Calculated properties

LiCePd2As2 (P-3m1) | r²SCAN | magnetic moment: 0.00 μB per atom
B3 MgTe, Cl_i | the study of a defect (r2SCAN+rVV10, against HSE06's band edges, with one trapped carrier's self-interaction removed) | defect formation energy (DFE) with E_F at the center of the band gap, under defect-favoring growth conditions: 1.19 eV | energy to form the interstitial from its elemental reservoir at a mid-gap Fermi level: -1.17 eV
InZr2N MAX phase | DFT-LDA | magnetic moment: 0.00 μB per atom
B2 RuSi | r²SCAN | elongation of the Wulff shape: 1 | particle flatness (Wulff model): 1 | surface energy weighted by Wulff facet area fractions: 1.709 J m⁻² | formation energy of a 5 nm nanoparticle: -0.479 eV per atom | sphericity of the Wulff shape: 0.93